First-principles data

AgCuI₂(001) surface [#129] / HSE06, with the vacuum from r2SCAN+rVV10 / ionization energy (HSE06) 5.71 eV / HSE06 electron affinity 3.39 eV
Nd₂CuAgPb₂ [#156] / DFT-PBEsol (remark: 4f levels left out) / theoretical electronic band gap 0.00 eV
NaVO2(OH)2 [Fdd2], compare: mixture / PBEsol against the same mixture / E(compound) − E(competing-phase mixture) in PBEsol 46 meV per atom
HoOsIrP2 [P4/nmm] / DFT-r2SCAN / density 12.71 g/cc / formation energy with respect to competing phases 29 meV per atom / N(E_F) 0.27 per eV per atom
hafnium oxysulfide (HfOS) [#198] / r2SCAN+rVV10 / ΔE_f -2.85 eV per atom
AcS [P63/mmc], (21-30) surface / r2SCAN+rVV10 / γ_surf 1.03 J/m^2
K₂NaAlP₂ [#72], site: K / r2SCAN+U ΔSCF estimate, scaled to measurement / estimated lowest Eu²⁺ 4f→5d absorption energy 2.58 eV
MgTi2Rh [P4/nmm] / DFT-r2SCAN / net magnetic moment μ 0.00 μ_B/atom